First-principles data

We ran a hydrogen-like model (on r2SCAN's band mass) on Ti on Ta's site in IrTaO4 in I41md (remark: a hydrogen-like estimate) and found that its defect's acceptor level, above the valence-band top is 0.03 eV and its defect's deepest level, from the nearer band edge is 0.03 eV.

When Na on Ca's site in rock-salt CaSe in Fm-3m is calculated with r2SCAN, against HSE06's band edges, the defect's acceptor level, above the valence-band top is 0.26 eV and the defect's deepest level, from the nearer band edge is 0.26 eV.

When Be replacing Al in orthorhombic ordered AlAs0.8P0.2 in Cmc2_1 is calculated with a hydrogen-like model (on r2SCAN's band mass), the defect's acceptor level, above the valence-band top is 0.09 eV and the defect's deepest level, from the nearer band edge is 0.09 eV.

We ran r2SCAN+rVV10, against HSE06's band edges on Ga on Sn's site in TlSnCl5 in C2/m and found that its defect's acceptor level, above the valence-band top is 1.64 eV and its defect's deepest level, from the nearer band edge is 1.64 eV.